CrRh5 in P4/mmm, -2.4% uniaxial strain along [100] / DFT (LDA) / N(E) within ~0.2 eV of E_F: 1.157 states/eV per atom
HfWZr2C4 in R-3m / DFT (LDA) / N(E) within ~0.2 eV of E_F: 0.239 states/eV per atom
A15 V3Pd, uniaxially strained by +1.5% along [111] / DFT-PBEsol / N(E) within ~0.2 eV of E_F: 1.601 states/eV per atom / strain-induced change in total energy: 1.617 meV/atom / uniaxial stress σ (positive in tension): 2.656 GPa
Nb-Cr-Mn compound Nb5CrMn4 in #123 / MS0 / N(E) within ~0.2 eV of E_F: 0.451 states/eV per atom / largest single-site spin moment (m_max): 0.080 μB
RhCu2Al4 in Cmmm / DFT-r2SCAN / N(E) within ~0.2 eV of E_F: 0.228 states/eV per atom
Ta-Cr compound Ta7Cr in #166 / revTPSS / N(E) within ~0.2 eV of E_F: 1.228 states/eV per atom
CoPt3Ni2Si3 in Imm2, +1.5% uniaxial strain along [001], other dimensions held / HISS / N(E) within ~0.2 eV of E_F: 0.368 states/eV per atom
uranium rhenium boride UReB3 in #194, +1.2% isotropic strain within the (0001) plane / mBEEF / N(E) within ~0.2 eV of E_F: 0.728 states/eV per atom / strain-induced change in total energy: 6.470 meV/atom / direction-averaged in-plane stress σ_ip (positive for tension): 7.619 GPa
niobium carbide NbC in #187, +1.6% strain along the [0001] axis, no transverse cell relaxation / DFT-PBEsol / N(E) within ~0.2 eV of E_F: 0.820 states/eV per atom / average electron speed at the Fermi level: 3.680 10⁵ m/s / strain-induced change in total energy: 6.263 meV/atom / uniaxial stress σ (positive in tension): 11.00 GPa
hafnium titanium silicide HfTiSi in #129 / SCAN+rVV10 / N(E) within ~0.2 eV of E_F: 0.770 states/eV per atom
Ni-Co-Pb compound Ni2CoPb in #216 / DFT-PBEsol (remark: doubtful) / N(E) within ~0.2 eV of E_F: 1.552 states/eV per atom / largest single-site spin moment (m_max): 0.788 μB
lanthanum nickel oxide LaNiO3 in #167, +2.4% strain along the [1-100] axis, no transverse cell relaxation / r²SCAN+SOC / N(E) within ~0.2 eV of E_F: 0.313 states/eV per atom / strain-induced change in total energy: 5.266 meV/atom / uniaxial stress σ (positive in tension): 6.345 GPa
Ir-Zn-Ga compound Ir4ZnGa3 in #123 / DFT (LDA) / N(E) within ~0.2 eV of E_F: 0.183 states/eV per atom
Sm4SbSe3 in #139, -3% isotropic strain within the (001) plane / DFT-HSE06 (remark: doubtful: the cells may be in different spin or electronic states, so their differences needn't come from the stated change) / N(E) within ~0.2 eV of E_F: 0.647 states/eV per atom / spin polarization around the Fermi energy: 99.50 % / largest single-site spin moment (m_max): 5.761 μB
Ba4Zn3Al in Pmm2 / BEEF-vdW / N(E) within ~0.2 eV of E_F: 0.805 states/eV per atom
hafnium rhodium indium silicide HfRh4In2Si in #123, -1% isotropic strain within the (001) plane / r²SCAN-L / N(E) within ~0.2 eV of E_F: 0.456 states/eV per atom
lead nickel bismuth fluoride PbNiBiF in #129, uniaxially strained by +1.5% along [001] / DFT (LDA) (remark: doubtful: the k-mesh, or the interpolation on it, may be too coarse) / N(E) within ~0.2 eV of E_F: 0.625 states/eV per atom
Ni-Au-Cu-Sn compound Ni3Au2CuSn2 in #6, uniaxially strained by +1.2% along [100] / optPBE-vdW / N(E) within ~0.2 eV of E_F: 0.557 states/eV per atom
Ni-Ag-Cu compound Ni2AgCu5 in #25, -3% strain along the [100] axis, no transverse cell relaxation / DFT-r2SCAN / N(E) within ~0.2 eV of E_F: 0.468 states/eV per atom / strain-induced change in total energy: 9.614 meV/atom / uniaxial stress σ (positive in tension): -9.130 GPa
Ni-Ga compound Ni3Ga in #139 / DFT-HSE06 (remark: doubtful: the average over energy may be far from the value at the Fermi level itself, and can even change the other way) / N(E) within ~0.2 eV of E_F: 0.467 states/eV per atom
ordered TaW0.8Mo0.2 in #123, uniaxially strained by +3% along [110] / DFT-PBEsol / N(E) within ~0.2 eV of E_F: 0.646 states/eV per atom / strain-induced change in total energy: 9.922 meV/atom / uniaxial stress σ (positive in tension): 6.746 GPa
Li-Rh-Ga compound Li2RhGa in #216 / DFT-PBEsol / N(E) within ~0.2 eV of E_F: 0.330 states/eV per atom / average electron speed at the Fermi level: 7.779 10⁵ m/s
Mn-Pt compound Mn5Pt in #47, cell parameters taken from Mn5Co / DFT-PBEsol / N(E) within ~0.2 eV of E_F: 0.901 states/eV per atom
Mn-Co-Al compound MnCoAl in #107 / AM05 / N(E) within ~0.2 eV of E_F: 1.073 states/eV per atom / average electron speed at the Fermi level: 1.967 10⁵ m/s / spin polarization around the Fermi energy: 40.03 % / largest single-site spin moment (m_max): 1.784 μB
Sr2CoO3H in #71 / r²SCAN+rVV10 / N(E) within ~0.2 eV of E_F: 0.241 states/eV per atom / spin polarization around the Fermi energy: -48.74 % / largest single-site spin moment (m_max): 1.522 μB
palladium nickel boride PdNi3B2 in #42, +2% strain along the [100] axis, no transverse cell relaxation / DFT-PBEsol / N(E) within ~0.2 eV of E_F: 0.567 states/eV per atom / strain-induced change in total energy: 3.911 meV/atom / uniaxial stress σ (positive in tension): 6.815 GPa
Rh-Ni-Al compound Rh3NiAl4 in #123 / MS1 / N(E) within ~0.2 eV of E_F: 0.335 states/eV per atom
Ca-Pt-Zn-Ga compound CaPt2ZnGa in #129 / DFT (LDA) / N(E) within ~0.2 eV of E_F: 0.373 states/eV per atom
Nb-Ni compound Nb4Ni3 in #191, cell parameters taken from Nb4Au3 / DFT (LDA) / N(E) within ~0.2 eV of E_F: 1.292 states/eV per atom
CaIr2In2 in I4/mmm, started as I4/mmm / DFT-PBEsol / N(E) within ~0.2 eV of E_F: 0.445 states/eV per atom / total-energy difference E − E_Fmmm: 1.59 meV/atom
La2Ni4InSi3 in P-4m2 / LAK / N(E) within ~0.2 eV of E_F: 0.648 states/eV per atom
Fe-Rh-Au compound FeRhAu in #129 / DFT (LDA) / N(E) within ~0.2 eV of E_F: 1.057 states/eV per atom / spin polarization around the Fermi energy: -8.94 % / largest single-site spin moment (m_max): 2.566 μB / magnetocrystalline anisotropy energy (MAE, easy axis positive): 0.146 meV/atom / uniaxial magnetocrystalline anisotropy constant K_u (positive for easy axis): 1.665 MJ/m³ / orbital contribution to the magnetic moment of the most magnetic element: 0.075 μB